the reaction Ir(cyclo[CH2CH2CHCHCH2CHCHCH])(MeCp)* → Ir(MeCp)* + cyclo[CH2CH2CHCHCH2CHCHCH]* on Ir(100) by RPBE//rev-vdW-DF2 (remark: this method puts whole depositions too far uphill; an adsorbate's ring lies on the surface, and has nearly left its metal; close to its periodic image, so may depend on the cell's size) -> Δ$_{r}$E for separately adsorbed species -1.74 eV
reaction Rh(EtCp)(cod)* + O* → Rh(cyclo[C(CHCH3)CHCHCHCH])(cod)* + OH* on Rh(211), cod: 1,5-cyclooctadiene by RPBE//rev-vdW-DF2 (remark: this method puts whole depositions too far uphill; an adsorbate's ring lies on the surface, and has nearly left its metal; a bond is so stretched that an adsorbate may be little more than its pieces) -> Δ$_{r}$E for separately adsorbed species -1.32 eV
a-SiO$_{2}$ (4.1 OH/nm²), reaction O-H* + O-As(NMe2)2* → (O)2As(NMe2)* + HNMe2 (later ligand exchange; following O-H* + As(NMe2)3 → O-As(NMe2)2* + HNMe2; the grafted As is bonded to one O of the surface), 1.45 nm² surface cell by HSE06-D3(BJ)//r2SCAN+rVV10 (remark: not checked against measurements; one patch of a glass that a learned potential made) -> ΔE$_{rxn}$ (to separated products) 0.57 eV, reaction energy with the products still adsorbed 0.33 eV, energy required to desorb the gaseous product 0.25 eV